Simulation summary

Hf5NiSn3 (space group P63/mcm) / PBEsol / incompressibility 128 GPa